{"compound": "adsorbate-free Co(0001)", "system": "surface Co atom (bonded to 9 Co, and to Cl of the adsorbate; 0.1 Å above the adsorbate-free surface's top heavy atom; one of 6 alike) beside intact adsorbed TiCl4, 1.19 nm⁻² coverage", "method": "PBEsol ΔSCF on r2SCAN+rVV10 geometries", "remark": "its lab check passed, but had no case like this; its calibration, in a metal, may not carry over; about the mean of a spin-split line", "core-level Co 2p3/2 binding energy (from the Fermi level, calibrated to one measured line) [eV]": 778.11}